compound; space group; system; method; result; experiment
L10 CoPt; P4/mmm, No. 123; +2% axial strain in the [001] direction; r2SCAN; theoretical energy gap 0.00 eV; unstrained CoPt (phase not stated): band gap = 0 eV (metallic, no gap)
MgTlO6I; P312, No. 149; -; r²SCAN+rVV10; average electron effective mass 0.23 mₑ; -
HgGaAlTe2SSe; P1, No. 1; -; HSE06; theoretical energy gap 1.62 eV; -
ordered Hf0.5Zr0.5GeO4; Cmmm, No. 65; -; HSE06; theoretical energy gap 3.22 eV; -